Computed values

| Formula | Case | Method | Shortest interfacial I–Ru bond, adsorbate I to surface Ru [Å] |
|---|---|---|---|
| atomic I adsorbed on Ru/Si-terminated CsCl-type RuSi(110) precovered with 2.1 tmm per nm² | 0.97 nm² cell, tmm: trimethylenemethane | rev-vdW-DF2 | 2.78 |